| compound | case | theory | remark | result |
|---|---|---|---|---|
| a-InZnO (In:Zn = 5:1) | Zn atom (bonded to 4 O; 3.48 Å from the defect) at an O vacancy holding one H (charge +1; as H on metal; the missing O was bonded to 3 In and 1 Zn; nearest metals In at 1.8 Å, In at 2.0 Å, Zn at 2.2 Å, In at 2.4 Å and In at 3.4 Å) | HSE06 on r²SCAN geometries | such values missed their lab check; a learned potential made the glass; includes a lasting rearrangement of the glass | electric quadrupole interaction constant C_Q(⁶⁷Zn) -24.4 MHz |
| a-InGaZnO (In:Ga:Zn = 1:1:2) | Zn atom (neighbours O at 1.90, 1.96 and 2.00 Å; H at 1.64 Å; nearest metal Zn at 2.70 Å; 1.64 Å from the defect) at an O vacancy with one H 3.1 Å away (charge -1; as H on metal; the missing O was bonded to 1 In, 1 Ga and 2 Zn; the metals nearest to the vacant site are In at 1.7 Å, In at 2.1 Å, Zn at 2.2 Å, Ga at 2.7 Å and Zn at 3.2 Å) | HSE06 on r²SCAN geometries | such values missed their lab check; a learned potential made the glass; metals trap two of the electrons, and in HSE06 such forms are almost never as stable as charge +1; includes a lasting rearrangement of the glass | electric quadrupole interaction constant C_Q(⁶⁷Zn) -17.8 MHz; EFG asymmetry parameter η 0.85 |
| a-InGaZnO (In:Ga:Zn = 2:1:3) | Zn atom (bonded to 4 O at 1.93 to 2.01 Å), defect-free, quenched sample 3 | HSE06 on r²SCAN geometries | such values missed their lab check; a learned potential made the glass | electric quadrupole interaction constant C_Q(⁶⁷Zn) 25.0 MHz |
| a-InZnO (In:Zn = 2:1) | Zn atom (bonded to 4 O; 3.50 Å from the defect) at an O vacancy (charge 0; the missing O was bonded to 3 In; nearest metals In at 1.9 Å, In at 2.0 Å, In at 2.5 Å, Zn at 3.0 Å and Zn at 3.1 Å) | r²SCAN | such values missed their lab check; a learned potential made the glass | electric quadrupole interaction constant C_Q(⁶⁷Zn) -16.6 MHz; EFG asymmetry parameter η 0.45 |
| a-GaZnO (Ga:Zn = 1:1) | Zn atom (bonded to 4 O; 3.70 Å from the defect) at interstitial H (charge +1; as a hydroxyl; nearest metals Zn at 2.3 Å, Zn at 2.3 Å, Ga at 2.4 Å, Zn at 2.5 Å and Ga at 3.0 Å) | HSE06 on r²SCAN geometries | such values missed their lab check; a learned potential made the glass | electric quadrupole interaction constant C_Q(⁶⁷Zn) 22.9 MHz |
| amorphous Ga-Zn oxide (Ga:Zn = 1:5) | Zn atom (with a share of the trapped electrons; neighbours O at 1.94, 1.98 and 2.46 Å; nearest metal Ga at 2.42 Å; 1.51 Å from the defect) at an O vacancy with one H 2.8 Å away (charge -1; as H on metal; the missing O was bonded to 1 Ga and 2 Zn; the metals nearest to the vacant site are Zn at 1.5 Å, Ga at 1.6 Å, Zn at 1.9 Å, Zn at 3.2 Å and Zn at 3.5 Å) | HSE06 on r²SCAN geometries | such values missed their lab check; a learned potential made the glass; metals trap two of the electrons, and in HSE06 such forms are almost never as stable as charge +1 | electric quadrupole interaction constant C_Q(⁶⁷Zn) 24.8 MHz; EFG asymmetry parameter η 0.04 |
| a-InGaZnO (In:Ga:Zn = 2:1:2) | Zn atom (bonded to 4 O at 1.90 to 2.02 Å), defect-free, quenched sample 5 | r²SCAN | such values missed their lab check; a learned potential made the glass | electric quadrupole interaction constant C_Q(⁶⁷Zn) 16.1 MHz; EFG asymmetry parameter η 0.60 |
| a-InZnO (In:Zn = 1:2) | Zn atom (bonded to 5 O; 2.45 Å from the defect) at interstitial H (charge +1; as a hydroxyl; nearest metals Zn at 2.4 Å, Zn at 2.5 Å, Zn at 2.6 Å, In at 2.7 Å and Zn at 3.0 Å) | HSE06 on r²SCAN geometries | such values missed their lab check; a learned potential made the glass | electric quadrupole interaction constant C_Q(⁶⁷Zn) 16.8 MHz |
| amorphous In-Ga-Zn oxide (In:Ga:Zn = 1:4:1) | Zn atom (bonded to 4 O at 1.97 to 2.04 Å), defect-free, quenched sample 6 | r²SCAN | such values missed their lab check; a learned potential made the glass | electric quadrupole interaction constant C_Q(⁶⁷Zn) 30.4 MHz; EFG asymmetry parameter η 0.42 |
| amorphous In-Ga-Zn oxide (In:Ga:Zn = 1:1:4) | Zn atom (bonded to 4 O; 3.22 Å from the defect) at an O vacancy holding one H (charge -1; as H on metal; the missing O was bonded to 1 Ga and 2 Zn; nearest metals Ga at 1.6 Å, Zn at 1.7 Å, Zn at 2.3 Å, Zn at 3.1 Å and Zn at 3.2 Å) | HSE06 on r²SCAN geometries | such values missed their lab check; a learned potential made the glass; metals trap two of the electrons, and in HSE06 such forms are almost never as stable as charge +1; the sign means little, as η is near 1 | electric quadrupole interaction constant C_Q(⁶⁷Zn) 15.6 MHz |
| a-InGaZnO (In:Ga:Zn = 1:3:6) | Zn atom (bonded to 4 O; 3.97 Å from the defect) at an O vacancy holding one H (charge -1; as H on metal; the missing O was bonded to 1 Ga and 3 Zn; nearest metals Zn at 1.5 Å, Ga at 1.7 Å, Zn at 2.0 Å, Zn at 2.3 Å and Ga at 3.4 Å) | r²SCAN | such values missed their lab check; a learned potential made the glass; metals trap two of the electrons, and in HSE06 such forms are almost never as stable as charge +1 | electric quadrupole interaction constant C_Q(⁶⁷Zn) 23.5 MHz; EFG asymmetry parameter η 0.77 |
| a-InGaZnO (In:Ga:Zn = 3:1:1) | Zn atom (bonded to 4 O at 1.91 to 2.01 Å), defect-free, quenched sample 6 | r²SCAN | such values missed their lab check; a learned potential made the glass | electric quadrupole interaction constant C_Q(⁶⁷Zn) 16.7 MHz; EFG asymmetry parameter η 0.82 |
| a-InZnO (In:Zn = 1:1) | Zn atom (bonded to 4 O at 1.92 to 2.04 Å), defect-free, quenched sample 7 | HSE06 on r²SCAN geometries | such values missed their lab check; a learned potential made the glass | electric quadrupole interaction constant C_Q(⁶⁷Zn) 18.9 MHz |
| a-GaZnO (Ga:Zn = 1:2) | Zn atom (bonded to 4 O at 1.86 to 2.30 Å), defect-free, quenched sample 6 | r²SCAN | such values missed their lab check; a learned potential made the glass; the sign means little, as η is near 1 | electric quadrupole interaction constant C_Q(⁶⁷Zn) 41.7 MHz; EFG asymmetry parameter η 0.94 |
| a-InZnO (In:Zn = 1:3) | Zn atom (bonded to 4 O; 3.99 Å from the defect) (the higher in coupling of 2 such) at an O vacancy with one H 3.0 Å away (charge -1; as H on metal; the missing O was bonded to 1 In and 3 Zn; the metals nearest to the vacant site are Zn at 1.4 Å, Zn at 1.5 Å, In at 2.1 Å, Zn at 2.5 Å and Zn at 3.2 Å) | r²SCAN | such values missed their lab check; a learned potential made the glass; it may ionize in a larger cell; metals trap two of the electrons, and in HSE06 such forms are almost never as stable as charge +1 | electric quadrupole interaction constant C_Q(⁶⁷Zn) 28.7 MHz; EFG asymmetry parameter η 0.59 |
| amorphous Ga-Zn oxide (Ga:Zn = 2:1) | Zn atom (bonded to 5 O; to 4 O without the defect; 2.58 Å from the defect) at interstitial H (charge +1; as a hydroxyl; nearest metals Ga at 2.3 Å, Zn at 2.6 Å, Zn at 2.6 Å, Ga at 3.1 Å and Zn at 3.1 Å) | HSE06 on r²SCAN geometries | such values missed their lab check; a learned potential made the glass | electric quadrupole interaction constant C_Q(⁶⁷Zn) 20.2 MHz |
| a-InGaZnO (In:Ga:Zn = 2:1:1) | Zn atom (bonded to 4 O; 3.03 Å from the defect) at an O vacancy with one H 2.9 Å away (charge -1; as H on metal; the missing O was bonded to 2 In, 1 Ga and 1 Zn; the metals nearest to the vacant site are Ga at 1.6 Å, In at 1.9 Å, Zn at 2.3 Å, In at 2.3 Å and Zn at 3.0 Å) | r²SCAN | such values missed their lab check; a learned potential made the glass; it may ionize in a larger cell; metals trap two of the electrons, and in HSE06 such forms are almost never as stable as charge +1 | electric quadrupole interaction constant C_Q(⁶⁷Zn) 22.1 MHz; EFG asymmetry parameter η 0.85 |
| a-InGaZnO (In:Ga:Zn = 3:2:1) | Zn atom (bonded to 3 O; to 4 O without the defect; 2.31 Å from the defect) at an O vacancy with one H 2.9 Å away (charge -1; as H on metal; the missing O was bonded to 1 In, 1 Ga and 2 Zn; the metals nearest to the vacant site are Ga at 1.7 Å, In at 1.9 Å, Zn at 2.2 Å, Zn at 2.3 Å and In at 3.6 Å) | LAK on r²SCAN geometries | such values missed their lab check; a learned potential made the glass; it may ionize in a larger cell; metals trap two of the electrons, and in HSE06 such forms are almost never as stable as charge +1 | electric quadrupole interaction constant C_Q(⁶⁷Zn) 42.6 MHz |
| a-InGaZnO (In:Ga:Zn = 10:1:1) | Zn atom (bonded to 5 O; to 4 O without the defect; 2.52 Å from the defect) at an O vacancy holding two H (charge +2; as one H on metal and a hydroxyl; the missing O was bonded to 3 In and 1 Ga; nearest metals Ga at 1.8 Å, In at 2.2 Å, In at 2.5 Å, In at 2.8 Å and In at 3.6 Å) | r²SCAN | such values missed their lab check; a learned potential made the glass; includes a lasting rearrangement of the glass; the sign means little, as η is near 1 | electric quadrupole interaction constant C_Q(⁶⁷Zn) 17.1 MHz; EFG asymmetry parameter η 0.96 |
| a-InGaZnO (In:Ga:Zn = 5:1:3) | Zn atom (bonded to 4 O; 3.58 Å from the defect) at an O vacancy holding one H (charge -1; as H on metal; the missing O was bonded to 2 In, 1 Ga and 1 Zn; nearest metals Ga at 1.8 Å, In at 2.1 Å, In at 2.2 Å, Zn at 2.2 Å and In at 3.5 Å) | HSE06 on r²SCAN geometries | such values missed their lab check; a learned potential made the glass; it may ionize in a larger cell; metals trap two of the electrons, and in HSE06 such forms are almost never as stable as charge +1; the sign means little, as η is near 1 | electric quadrupole interaction constant C_Q(⁶⁷Zn) -24.0 MHz |
| amorphous Ga-Zn oxide (Ga:Zn = 5:1) | Zn atom (bonded to 5 O; to 4 O without the defect; 2.58 Å from the defect) at an O vacancy holding two H (charge +2; as one H on metal and a hydroxyl; the missing O was bonded to 3 Ga; nearest metals Ga at 1.8 Å, Ga at 1.8 Å, Ga at 2.5 Å, Ga at 3.3 Å and Ga at 3.4 Å) | HSE06 on r²SCAN geometries | such values missed their lab check; a learned potential made the glass | electric quadrupole interaction constant C_Q(⁶⁷Zn) -29.1 MHz |
| a-InGaZnO (In:Ga:Zn = 5:1:6) | Zn atom (bonded to 4 O; 3.66 Å from the defect) at interstitial H (charge -1; as a hydroxyl; nearest metals Zn at 2.5 Å, Zn at 2.6 Å, Ga at 2.6 Å, Zn at 2.7 Å and Zn at 3.0 Å) | r²SCAN | such values missed their lab check; a learned potential made the glass; it may ionize in a larger cell; metals trap two of the electrons, and in HSE06 such forms are almost never as stable as charge +1; includes a lasting rearrangement of the glass | electric quadrupole interaction constant C_Q(⁶⁷Zn) 24.8 MHz; EFG asymmetry parameter η 0.68 |
| a-InGaZnO (In:Ga:Zn = 1:3:2) | Zn atom (bonded to 4 O and 1 H; to 5 O without the defect; 1.96 Å from the defect) at interstitial H (charge -1; as H on metal; nearest metals In at 1.9 Å, Ga at 1.9 Å, Zn at 2.0 Å, Ga at 3.1 Å and Ga at 3.3 Å) | LAK on r²SCAN geometries | such values missed their lab check; a learned potential made the glass; usually not the lowest form at this charge | electric quadrupole interaction constant C_Q(⁶⁷Zn) 19.1 MHz |
| a-InGaZnO (In:Ga:Zn = 2:3:1) | Zn atom (bonded to 4 O; 3.74 Å from the defect) at an O vacancy with one H 2.5 Å away (charge -1; as H on metal; the missing O was bonded to 2 Ga and 1 Zn; the metals nearest to the vacant site are Ga at 1.4 Å, Zn at 1.6 Å, Ga at 2.9 Å, Ga at 3.4 Å and Zn at 3.4 Å) | HSE06 on r²SCAN geometries | such values missed their lab check; a learned potential made the glass; metals trap two of the electrons, and in HSE06 such forms are almost never as stable as charge +1 | electric quadrupole interaction constant C_Q(⁶⁷Zn) 31.3 MHz |